Calculated properties

compound  space group  experiment  method  E_f [eV atom⁻¹]
ThCu2P2  #164  -  r2SCAN meta-GGA  -0.88
Mo2NiP  #11  -  r2SCAN meta-GGA  -0.31
NiAl2O4  Pnma  NiAl2O4 (cubic, Fd-3m): formation enthalpy -1939 kJ/mol (298 K)  r2SCAN+U  -2.74
AgCuHgSiSe4  #82  -  r2SCAN meta-GGA  -0.33
Sc6As2S  #189  -  r2SCAN+rVV10  -1.15
NiCuGa4  #140  -  r2SCAN meta-GGA  -0.16
CsEr6CI12  R-3  -  r2SCAN meta-GGA  -1.48
CoGa2F9  #12  -  r2SCAN meta-GGA  -2.61